Formula	Space group	System	Theory	Remark	Result
RuO2/o-Hf0.5Zr0.5O2/RuO2 stack in short circuit ((001)-oriented Pca2_1 film, O-terminated (100) electrodes)	-	8 cation planes thick, ordered alloy, rutile RuO2 strained to fit the film, abrupt single-domain model, polarization counted from cubic fluorite, with 1/2 O added for each outermost cation at its top interface, polarized away from the top interface	PBEsol on r²SCAN+rVV10 geometries	not checked against measurements; sensitive to spin; the film became distorted at an interface	electric field in the film perpendicular to the interfaces (positive in the polarisation direction) -9.6 MV/cm
zirconium silicate	I4_1/amd	nearest-neighbor F_O–V_O pair, charge -2, spin 1/2, about Cs symmetry, nucleus: Si with 2 O at 1.73 Å and 1 Zr at 2.52 Å, 2.52 Å from the atom with the most spin	r²SCAN on HSE06 geometries	-	spin density integrated over the atom's Voronoi cell 0.186 electrons
amorphous Ga-Zn mixed oxide with a molar Ga-to-Zn ratio of 1:2	-	O atom (bonded to 4 Zn; 3.38 Å from the defect) at interstitial H (charge -1; as H on metal; nearest metals Zn at 1.6 Å, Zn at 1.7 Å, Zn at 2.3 Å, Zn at 2.5 Å and Ga at 2.9 Å)	r2SCAN meta-GGA	not checked against measurements; a learned potential made the glass; usually not the lowest form at this charge; without the cell's charged background, about 0.2 eV higher per unit of positive charge; with the core hole its sign may differ	initial-state oxygen 1s core-electron binding energy minus its mean value in the film without defects -0.19 eV; defect-induced initial-state shift in the O 1s binding energy of the same atom 0.02 eV
Te-substituted 2H-MoSe2 (P63/mmc, 2.08% of Se replaced, N_Te = 6.7×10²⁰ cm⁻³)	-	bulk layered crystal, periodic array of neutral dopants, at the undoped r2SCAN+rVV10 lattice, no spin-orbit coupling	LAK on r²SCAN+rVV10 geometries	not checked against measurements	VBM energy of the doped crystal relative to the pristine VBM, after alignment at the host cores 0.003 eV; spectral weight retained by the valence band edge 100 %; Te character of the VBM 0.6 %; CBM shift upon doping, with host-core alignment -0.013 eV; unfolded weight at the conduction band edge E_c 96 %; Te character at the bottom of the conduction band 1.0 %
Ir(111) with a quarter monolayer of O adsorbed at fcc hollows in a (2×2) pattern	-	C atom (bonded to 3 H and Si; one of 2 alike) of intact adsorbed SiMe2Cl2, coverage 0.98 per nm²	PBEsol ΔSCF on r²SCAN+rVV10 geometries	not checked against measurements; at best metastable, as a reacted form is lower	core-level C 1s binding-energy shift (relative to C bonded to 3 H and Si in gaseous SiMe2Cl2, after adding the adsorbate-free surface's work function) -0.77 eV
amorphous In-Ga oxide (In:Ga = 2:1)	-	In atom (bonded to 5 O; to 6 O without the defect; 2.54 Å from the defect) at interstitial H (charge +1; as a hydroxyl; nearest metals In at 2.5 Å, Ga at 2.6 Å, In at 2.6 Å, Ga at 2.8 Å and In at 2.8 Å)	HSE06 on r²SCAN geometries	such values missed their lab check, which had only other elements; a learned potential made the glass	C_Q(¹¹⁵In) -210 MHz
SiCl3/NbSi2(10-12) (Si-terminated, Si precoverage 3.9 nm⁻²)	-	1.53 nm² cell	optB88-vdW//rev-vdW-DF2	the same calculation in rev-vdW-DF2 missed its lab check on clean surfaces; the surface itself rearranges; the search may have missed a lower arrangement of the layer	formation energy (gas-phase references: HCl, SiH4, H2) -3.61 eV; change in adsorbate binding energy from the clean surface (positive = weakened, negative = strengthened) -0.24 eV
hydroxylated monoclinic-phase ZrO2(-111) at 4.5 bridging OH per nm²	-	reaction O-H* + O-Zr(NEt2)3* → (O)2Zr(NEt2)2* + HNEt2 (later ligand exchange; following O-H* + Zr(NEt2)4 → O-Zr(NEt2)3* + HNEt2; the grafted Zr is bonded to two O of the surface), 1.33 nm² cell	r²SCAN+rVV10	charges from the smooth valence density	AIM charge of the reacting O atom in the transition structure -1.31 e; AIM charge of the reacting H atom in the transition structure 0.57 e; AIM charge of the reacting N atom in the transition structure -1.26 e
bare Co(0001)	-	surface Co atom (bonded to 9 Co, and to Cl of the adsorbate; level with the adsorbate-free surface's top heavy atom; one of 8 alike) beside reacted WCl6 (split into Cl4W (on Co) and 2 × Cl (on Co)), coverage 1.19 per nm²	r²SCAN ΔSCF on r²SCAN+rVV10 geometries	its lab check passed, but had no case like this; its calibration, in a metal, may not carry over; other products may be lower; about the mean of a spin-split line	Co 2p3/2 core-level binding energy relative to E_F (calibrated against one experimental peak) 778.23 eV
amorphous multicomponent oxide with In, Ga and Zn cations in a mole ratio of 2:3:1	-	O atom (neighbours In at 2.10 Å (which has 5 O), In at 2.13 Å (5 O), In at 2.22 Å (6 O), In at 2.31 Å (6 O)), defect-free, quenched sample 2, 1 eV broadening, energy scale calibrated to ZnO's measured peak	r²SCAN with a full core hole	not checked against measurements; a learned potential made the glass	cross section at the 1st of 3 maxima in the O K-edge NEXAFS spectrum 1.09 Mb; peak absorption cross section at the oxygen K edge (2nd peak out of 3) 0.93 Mb; photoabsorption cross-section σ at the 3rd of 3 O K-edge peaks 0.38 Mb
H-terminated Si(100)-(2×1) (one H per dimer atom)	-	band of the N-C stretch of CH2 bonded to C and N (mixed with the N-C stretch of CH3 bonded to N; one mode per cell) at the reacting site after the step Si-H* + Hf(NEtMe)4 → Si-NEtMe* + HfH(NEtMe)3, 1.2 nm² cell	DFT (PBEsol)	the product may have lower forms	mean bond length ⟨r⟩ of the stretching bonds 1.455 Å
4H-silicon carbide	P6_3mc	Mo_i, 4H polytype, charge +3, spin 3/2, about C3v symmetry, nucleus: Mo with 6 C at 2.11 to 2.32 Å and 6 Si at 2.27 to 2.56 Å, part of the defect and with the most spin	HSE06 hybrid DFT	transition-metal guests' couplings missed their lab check; the ground state is unsure; the orbital term is left out, and may be large	smallest-magnitude principal value of the ⁹⁵Mo hyperfine tensor 46.5 MHz; ⁹⁵Mo hyperfine A-tensor eigenvalue with the middle absolute value 51.8 MHz; ⁹⁵Mo HFC tensor principal component (largest in magnitude) 51.8 MHz; core-polarisation component of the molybdenum-95 isotropic hyperfine interaction 10.3 MHz
Mo2C	Pbcn	Pd migration by the vacancy mechanism, on Mo's site, paired with a vacancy of Mo, axes a < c < b	optB86b-vdW on r²SCAN geometries	not checked against measurements; activation energies built on it missed their lab check	E_m along [001] 2.85 eV; upper-bound migration barrier for diffusion in the (010) plane 2.96 eV; E_m (3D), upper bound 2.96 eV; highest transition-state energy among the impurity hops, referenced to the ground-state impurity–vacancy complex 1.93 eV
perovskite BaTiO3 with 1 La for Ba and 1 Na for Ba in 8 formula units	-	lowest arrangement found, stress-free, space group Cm, pseudocubic axes a ≤ b ≤ c	PBEsol on r²SCAN+rVV10 geometries	not checked against measurements	mean Ba Born charge Z* parallel to a 2.77 e; site-averaged b-axis Born effective charge of barium 2.79 e; mean barium Born dynamical charge along c 2.79 e; mean Na Born charge Z* parallel to a 1.21 e; site-averaged b-axis Born effective charge of sodium 1.23 e; mean sodium Born dynamical charge along c 1.23 e
luzonite Ga3AlAs4	-	Si_i, an ordered alloy	r²SCAN with HSE06 band edges	a charge may not be stable; a lower state may be missing; the guest may have taken a host atom's site; a further charge may be stable	highest stable defect charge state 4 e
complex of RuH2(O)F2 with SiH3F formed when RuH(O)F3 and SiH4 exchange ligands in the gas phase	-	singlet	r²SCAN-D4//ωB97X-D3(BJ)	not checked against measurements; a species has a lower, rearranged form	298 K enthalpy referenced to the isolated reactants -155.5 kJ/mol
platinum in place of an ruthenium atom in amorphous Ru50Ta50	-	mean over sites	RPBE on r²SCAN geometries	the same calculation in r2SCAN missed its lab check; a learned potential made the glass; only 2 sites gave a value; sites were chosen for an easy hop of the host's atom	Q − Q_self for the vacancy hop, with Ru as the self-diffusing atom (barrier difference less binding) -0.08 eV
β-Ga2O3	C2/m	Fe on Ga's site next to S on O's site, charge +2, spin 5/2, on the O site with 3 Ga at a mean 1.91 Å and the Ga site with 6 O at a mean 2.00 Å, about C1 symmetry, nucleus: O with 3 Ga at 1.88 to 2.11 Å and 1 Fe at 1.95 Å, 1.95 Å from the atom with the most spin	PBEsol on HSE06 geometries	-	isotropic ¹⁷O HFCC -10.1 MHz; A_dip(¹⁷O) (A∥ = A_iso + 2A_dip) -3.32 MHz; C_Q(¹⁷O) -2.43 MHz; spin density integrated over the atom's Voronoi cell 0.164 electrons
B-doped anatase TiO2 with 1 B on the Ti sublattice and 1 H at interstitial sites per 16 f.u.	-	lowest arrangement found, stress-free, space group P1, the ideal anatase cell's axes a ≤ b	DFT (PBEsol)	not checked against measurements	unit-cell dimension a 3.763 Å; cell length b 3.775 Å; unit-cell dimension c 9.548 Å; V/f.u. 33.90 Å^3; largest absolute difference between a cell angle and 90° 0.9 deg
SiIOCH(CH3)2* → CH3CH(CH3)O* + SiI* on TiSi2(021) (C49, Si-term., a < c < b)	-	-	rev-vdW-DF2	-	O-Si bond length in the transition state (breaking bond) 2.26 Å; ν_imag of the transition state (magnitude, slab frozen) 160 cm-1; Bader charge on the adsorbate in the transition state (net) -0.76 e; ZPE correction to the forward barrier -0.03 eV
gaseous ReI	-	name: rhenium monoiodide	binary-encounter-Bethe (BEB) theory on G0W0 levels//ωB97X-D3(BJ)	not checked against measurements; a ground state's spin is unsure	ionization rate constant K_iz for Maxwellian electrons at T_e = 2 eV 1e-15 m³/s; ionization rate constant K_iz for Maxwellian electrons at T_e = 3 eV 6.1e-15 m³/s; ionization rate constant K_iz for Maxwellian electrons at T_e = 5 eV 3e-14 m³/s; ionization rate constant K_iz for Maxwellian electrons at T_e = 10 eV 1.2e-13 m³/s
bare MgO(100) surface	-	surface O atom (bonded to 5 Mg, and to Ti of the adsorbate; 0.2 Å above the adsorbate-free surface's top heavy atom) beside intact adsorbed Ti(OiPr)4, coverage 0.57 per nm²	PBEsol ΔSCF on r²SCAN+rVV10 geometries	its lab check passed, but had no case like this	O 1s binding energy (referenced to the vacuum level of the adsorbate-free surface, calibrated to one measured line) 535.31 eV; XPS chemical shift of O 1s from the substrate component 1.27 eV
HZO	Pc	nearest-neighbor La_Zr–H_i pair, polar orthorhombic phase, Hf and Zr in alternate (001) planes, charge +1, spin 1/2, about C1 symmetry, nucleus: H with 1 O at 0.97 Å, 1 Hf at 2.40 Å, 1 Zr at 2.48 Å and 1 La at 2.92 Å, part of the defect, 5.01 Å from the atom with the most spin	DD-PBE0 on HSE06 geometries	a lower, rearranged state exists	A_iso(¹H) 0.01 MHz; axial component b of the ¹H hyperfine tensor (with A∥ = a + 2b) 0.51 MHz; spin density integrated over the atom's Voronoi cell 0.000 electrons
RP-phase Ca5Zr4O13	-	stress-free, space group Cmc21, the ideal Ruddlesden-Popper cell's axes a ≤ b	r²SCAN+rVV10	not checked against measurements	mean bridging-anion bond angle between neighbouring octahedra 145.3 deg; largest absolute difference between a cell angle and 90° 1.9 deg
bare amorphous Al2O3	-	one impact of a neutral 35 eV Ar atom, incident along the normal, on a line that passes 0.79 Å from O 0.6 Å below the top and 0.88 Å from Al 1.2 Å below the top, slab at 0 K, depths below the host's highest atom, negative above it	r²SCAN molecular dynamics	one trajectory, not a mean; a learned potential made the glass	PE gain (t = 42.8 fs) 14.37 eV; PE gain (t = 66.4 fs) 18.25 eV; PE gain (t = 109.7 fs) 16.26 eV; PE gain (t = 130.4 fs) 17.37 eV; PE gain (t = 149.7 fs) 15.75 eV; PE gain (t = 191 fs) 12.70 eV
α-quartz silica	P3_221	nearest-neighbor B_Si–K_i pair, charge +1, spin 1/2, about C1 symmetry	r²SCAN on HSE06 geometries	-	total boron spin population 0.00 electrons; total potassium spin population 0.00 electrons; total oxygen spin population 1.01 electrons; total silicon spin population -0.01 electrons
otherwise clean (110)-oriented GaAs surface	-	reaction Ga(C2H5)2* → GaC2H5* + H* + C2H4(g) (β-hydride elimination; the group's β H atom goes to a surface Ga atom that is three or more bonds from its site) at two bonded surface atoms (Ga-H and As-Ga(C2H5)2), 1.35 nm² cell	rev-vdW-DF2//r²SCAN+rVV10	not checked against measurements	ΔE to the non-interacting products (reaction energy) 1.26 eV; E_rxn, adsorbed final state, no desorption 0.75 eV; ΔE_des of the gaseous product 0.51 eV
amorphous In-Zn mixed oxide with a molar In-to-Zn ratio of 1:2	-	O atom (bonded to 4 Zn; 3.10 Å from the defect) at an O vacancy (charge 0; the missing O was bonded to 4 Zn; nearest metals Zn at 1.4 Å, Zn at 1.6 Å, Zn at 1.7 Å, Zn at 2.3 Å and Zn at 3.1 Å)	r2SCAN meta-GGA	not checked against measurements; a learned potential made the glass; with the core hole its sign may differ	initial-state oxygen 1s core-electron binding energy minus its mean value in the film without defects 0.09 eV; defect-induced initial-state shift in the O 1s binding energy of the same atom 0.16 eV
amorphous SiOCN with 11% H (modelled as Si40O40N18C10H14)	-	reaction Si-O + HBr → Si-Br + H-O of one molecule with one Si-O bond, at one 1.62 Å bond picked as typical, with the attacked Si bonded to 3 O and 1 N, and the leaving O to 2 Si at an angle of 120° to the bond, before the molecule comes	r²SCAN+rVV10	the glass is a bond-switching model	Bader charge on Si at the site of attack 3.21 e; net Bader charge on the departing O -1.64 e
the aqueous cleavage of the Si-O bond of SiF-O at a corner of the prism Si6O9, on the edge between its two triangles, whose other corners bear H (a cluster model of SiO2) by water	-	3 further explicit waters, in pure water, associative path	PBE0-D3(BJ)/SMD//B3LYP-D4	this method missed its lab check	ΔG‡ at 25 °C (maximum rise in G from the reactants or any prior minimum) 62.5 kJ/mol; log₁₀(k_TST/s⁻¹) per bond (pure H₂O, 25 °C) 1.8
subsurface O interstitial in TiSi(210) (Si/Ti termination)	-	axes b < c < a, the most weakly bound atom of an adsorbed layer of 5.1 O atoms/nm² (5 per cell), with the others left on the surface, most stable site 2.15 to 4.3 Å deep	rev-vdW-DF2	-	height of O relative to the top atomic plane of the clean surface -4.08 Å; d_min(O–Ti) 1.98 Å; d_min(O–Si) 2.38 Å; distance from O to its nearest O neighbor in the adlayer 4.85 Å; atoms-in-molecules (AIM) charge of oxygen -1.30 e
amorphous In-Zn oxide (In:Zn = 2:1)	-	In atom (bonded to 5 O; 3.33 Å from the defect) at an O vacancy (charge +2; the missing O was bonded to 3 In; nearest metals In at 2.0 Å, In at 2.3 Å, Zn at 3.3 Å, In at 3.3 Å and In at 3.6 Å)	r2SCAN meta-GGA	such values missed their lab check, which had only other elements; a learned potential made the glass; the structure isn't a minimum in HSE06; includes a lasting rearrangement of the glass	C_Q(¹¹⁵In) -204 MHz; quadrupolar asymmetry parameter η_Q 0.17